Computed values

With ωB97X-D3(BJ), we obtain for the reactant complex of the gas-phase protolysis Ta((CH3)3CN)(N(CH3)2)3 + H2O2 → Ta((CH3)3CN)(N(CH3)2)2(OOH) + HN(CH3)2 (S = 0) a H-N distance (bond that the reaction forms) of 1.60 Å and a H-N Mayer bond order (bond that the reaction forms) of 0.17.

With ωB97X-D3(BJ), we obtain for the transition state of the gas-phase protolysis V(N(CH3)2)4 + HCOOH → V(N(CH3)2)3(HCOO) + HN(CH3)2 (doublet path) a H-N distance (forming bond) of 1.48 Å and a H-N Mayer bond order (forming bond) of 0.24.

With ωB97X-D3(BJ), we obtain for the post-reaction complex of the gas-phase protolysis V(N(CH3)2)4 + CH3OH → V(N(CH3)2)3(CH3O) + HN(CH3)2 (spin multiplicity 2) a H-N distance (bond that the reaction forms) of 1.01 Å and a H-N Mayer bond order (bond that the reaction forms) of 0.94.

With ωB97X-D3(BJ), we obtain for the reactant complex of the gas-phase protolysis Mo((CH3)3CN)2(N(CH3)2)2 + HCOOH → Mo((CH3)3CN)2(N(CH3)2)(HCOO) + HN(CH3)2 (S = 0) a H-N distance (bond that the reaction forms) of 1.64 Å and a H-N Mayer bond order (bond that the reaction forms) of 0.12.

With ωB97X-D3(BJ), we obtain for the reactant complex of the gas-phase protolysis SiH(N(CH3)2)3 + HCl → SiHCl(N(CH3)2)2 + HN(CH3)2 (S = 0) a H-N distance (bond that the reaction forms) of 1.14 Å and a H-N Mayer bond order (bond that the reaction forms) of 0.60.

Calculations on the gas-phase reaction of RuCl4 with HN(CH3)2 to form Ru(N(CH3)2)Cl3 by proton transfer and HCl elimination with ωB97X-D3(BJ) yield a H-N distance (reacting bond in the second reactant) of 1.01 Å and a H-N Mayer bond order (reacting bond in the second reactant) of 0.98.